DFT results

The (001) surface plane of LaAl₃O₆ [#15] (8.2 Å thick) was studied in hybrid DFT (HSE06), where its ionization energy equals 6.95 eV.
Within hybrid DFT (HSE06), the (100) surface of In3Ga2PSb4 [Imm2] (8.8 Å film) is found to have an ionization energy of 4.88 eV.
Within optB88-vdW, a sheet of TlNbOBr4 [C2] (2 layers) is found to have an ionization energy of 6.94 eV.
The (110) surface plane of CsZnBr₃ [#12] (7.7 Å thick) was studied in TPSS, where its ionization energy equals 6.50 eV.
The (110) surface plane of InGaAlP₃ [#36] (7.7 Å thick) was studied in DFT (PBEsol), where its ionization energy equals 5.54 eV.
Within HLE16, the (112̄0) surface plane of BaVAsO₆ [#149] (7.5 Å thick) is found to have an ionization energy of 8.61 eV.
The (110) surface plane of ScNbO₄ [#12] (11.1 Å thick) was studied in hybrid DFT (HSE06), where its ionization energy equals 7.99 eV.
Within hybrid DFT (HSE06), the (010) surface of SnGeBi2Se5 [Cm] (8.7 Å film) is found to have an ionization energy of 4.97 eV.
The (100) surface of Sr4CaS5 [I4/mmm] (8.4 Å film) was studied in BLYP, where its ionization energy equals 4.02 eV.
A Vac_O× center (next to 1 Mn and 2 Pt) in a sheet of MnPt₃O₈ (36 atoms per supercell) was studied in HISS (remark: not the ground state), where its ionization energy equals 8.67 eV.
A 2D sheet of AsP [#11] (number of layers: 4) was studied in MS1, where its ionization energy equals 4.99 eV.
The (010) surface of CsRb4F5 [C2/m] (4.0 Å film) was studied in DFT (PBEsol), where its ionization energy equals 5.55 eV.
Within DFT (PBEsol), the (100) surface plane of Mg₃MnO₄ [#139] (6.4 Å thick) (remark: not the ground state) is found to have an ionization energy of 2.11 eV.
A 2D sheet of ZrSeTe was studied in DFT (r2SCAN), where its ionization energy equals 5.19 eV.
The (010) surface plane of Ag₃AuS₂ [#72] (12.7 Å thick) was studied in DFT (r2SCAN), where its ionization energy equals 5.10 eV.
Within WC, the (010) surface plane of Hg₂Zn₂S₃Se [#8] (6.0 Å thick) is found to have an ionization energy of 5.75 eV.